{"compound": "bare Mo(110) surface relative to amorphous SiO2 with 4.1 OH nm⁻²", "system": "initial uptake of MoCl5 after the inhibitor 1-octanethiol (100 Pa; a full layer wherever it stays), precursor partial pressure 10 Pa", "method": "transition-state theory on rev-vdW-DF2//r2SCAN+rVV10 (no better than guessing on published processes)", "remark": "this method missed its lab check on sticking probabilities; first steps on ideal surfaces, not a film's selectivity; one patch of a glass that a learned potential made; the slab has a lower form; this approach missed its lab check on selectivity; uptake on Mo(110) is rough; uptake on SiO2 may be too low", "log10 of the ratio of the uptake rate on Mo(110) to that on SiO2 at 250 °C": -25.2, "log10 of the ratio of the uptake rate on Mo(110) to that on SiO2 at 400 °C": -19.6, "log10 of the ratio of the uptake rate on Mo(110) to that on SiO2 at 550 °C": -16.0}